First-principles data

Si: the Si(001) surface with 1 N, 1 O and 1 Si added, structure 775efa / PBEsol / energy from the start: -0.96 eV